First-principles data

Sc3Ge2N3O4 (space group I-4m2) | GGA-PBEsol | mean atomic volume 10.5 Å3/atom
Al2GaScN4 (space group P3m1) | AM05 | hole effective mass mh* harmonically averaged over directions 0.793 mₑ
Al5BP6 (space group Cm) | GGA-PBEsol | lowest zone-centre optic mode frequency (negative when imaginary) 109.5 cm⁻¹ | mean electronic dielectric constant ε∞ 9.091
MoHfN2 (space group P-3m1), (11-20) plane strained biaxially by +2% | PET-MAD-S 1.6 (machine-learned potential) | strain-induced change in total energy 14.64 meV atom⁻¹ | average in-plane stress (tensile positive) 10.66 GPa
O3-sodium chromium oxide (space group R-3m) | GGA-PBEsol (remark: not the ground state) | mean atomic volume 10.2 Å3/atom
Mg2AsCl (space group P3m1) | MACE-MPA-0+D3(BJ) (machine-learned potential) | elastic stiffness c44 9.47 GPa
PtPdCo2 (space group C2/m) | SevenNet-0 (machine-learned potential) | polycrystalline shear modulus in the Voigt-Reuss-Hill approximation 67.60 GPa | Hill Young's modulus EH 180.7 GPa | VRH Poisson's ratio 0.336 | longitudinal sound velocity vl (polycrystalline) 4.609 km s⁻¹ | transverse elastic wave velocity in the polycrystal 2.289 km s⁻¹ | elastic Debye temperature θD 321.3 K
GaBNAs (space group P-6m2) | r2SCAN+D3(BJ) | mean atomic volume 17.5 Å3/atom